Within r2SCAN, tetragonal Mg30ZnNbO32 (space group P4/mmm) is found to have an electric field gradient Vzz at Zn of -4.02 ×10²¹ V/m², a Zn quadrupolar asymmetry parameter ηQ of 0.00, a Zn NQCC (absolute value) of 11.8 MHz, a highest ν_NQR(Zn) of 3.55 MHz, an electric field gradient Vzz at Nb of 0.63 ×10²¹ V/m² and a Nb quadrupolar asymmetry parameter ηQ of 0.00.